First-principles data

Task: estimate the r²SCAN result for the (001) surface of intermetallic Sc2CoGa in Amm2.
Answer: adsorption energy of whole CH4 in r2SCAN -0.14 eV

Q: What does r²SCAN give for the (511) surface of PtIn32Sb31 in Cm?
A: The adsorption energy of whole CH4 in r2SCAN is -0.17 eV.

Q: What does r²SCAN give for the (211) surface of tantalum iron silicide (Ta4FeSi) in P4/mcc?
A: The adsorption energy of whole CH4 in r2SCAN is -0.37 eV.

Q: What does r²SCAN give for the (001) surface of MgB2C2 in Pbcm?
A: The adsorption energy of whole CH4 in r2SCAN is -0.29 eV.

Q: What does r²SCAN give for the (110) surface of intermetallic Ta4MoFe in P4/mmm?
A: The adsorption energy of whole CH4 in r2SCAN is -0.11 eV.

Q: What does r²SCAN give for the (131) surface of lanthanum rhodium arsenide (LaRh2As) in Cmcm?
A: The adsorption energy of whole CH4 in r2SCAN is -0.24 eV.

Q: What does r²SCAN give for the (10-10) surface of intermetallic LiThCu4 in P6_3mc?
A: The adsorption energy of whole CH4 in r2SCAN is -0.23 eV.

Task: estimate the r²SCAN result for the (111) surface of intermetallic Li5IrPd4In6 in F-43m.
Answer: adsorption energy of whole CH4 in r2SCAN -0.23 eV